clean stepped Si(001)-2×1 with rebonded SB steps, reaction PH3(g) → PH2* + H* (dissociative adsorption) at the two atoms of the upper terrace's last dimer (bare Si and bare Si), 4.73 nm² cell by transition-state theory on RPBE//r²SCAN+rVV10 (remark: r2SCAN+rVV10 missed its lab check on barriers; a bare dimer is flat rather than buckled in some state; the steps were kept buckled, though a level form with spins is lower in some methods) -> base-10 logarithm of the per-site rate (s⁻¹, per free site) of barrier crossing from the gas at 1 Torr and 400 °C 2.1, base-10 logarithm of the per-site rate (s⁻¹, per free site) of barrier crossing from the gas at 1 Torr and 600 °C 2.2, base-10 logarithm of the per-site rate (s⁻¹, per free site) of barrier crossing from the gas at 1 Torr and 800 °C 2.3, base-10 logarithm of the per-site rate (s⁻¹, per free site) of barrier crossing from the gas at 1 Torr and 1000 °C 2.4, log10 of the rate coefficient in s⁻¹ for crossing the barrier out of the adsorbed state at 400 °C 7.6, log10 of the rate coefficient in s⁻¹ for crossing the barrier out of the adsorbed state at 600 °C 8.7